Calculated properties

When Si3H8 adsorbed on Si-terminated TaSi2(10-12) precovered with 7.9 CH3O per nm² (1.53 nm² cell) is calculated with rev-vdW-DF2 (remark: the surface itself rearranges; the layer rearranges into a lower form than its reference; an adsorbed state may be short-lived; it may split as it lands; the layer has a lower arrangement that the search missed; the search may have missed a lower arrangement of the layer; may include a further rebuilding of the surface), the longest Si–H bond in the adsorbed species is 1.50 Å and the length of the Si–Si bond in the adsorbed state is 2.35 Å.
We ran rev-vdW-DF2 on the SiH3Cl adsorbate on a tetragonal MoSi2(112) slab with Si termination and a pre-existing Br adlayer of 6.5 atoms nm⁻² (supercell area of 1.24 nm²) (remark: the surface itself rearranges; the layer has a lower arrangement that the search missed) and found that its longest Si–H bond in the adsorbed species is 1.49 Å and its silicon–chlorine bond length in the adsorbate is 2.08 Å.